{"compound": "C13H10F3N3O2", "space_group": "P-1", "method": "r2SCAN+rVV10", "nearest neighbours (C–C) [Å]": 1.37}